Computed values

- bare (001) surface of monoclinic HfO₂, surface O atom (bonded to 2 Hf, and to Ta of the adsorbate; 0.3 Å below the adsorbate-free surface's top heavy atom) beside intact adsorbed TaCl5, adsorbed at a surface density of 0.95 × 10¹⁴ per cm²: r2SCAN on r2SCAN+rVV10 geometries (remark: the surface is metastable, as it has a lower form; at best metastable, as a reacted form is lower) atoms-in-molecules (AIM) charge on O in the ground state -1.21 e, Bader charge on core-ionised O, counting the hole's positive charge -0.77 e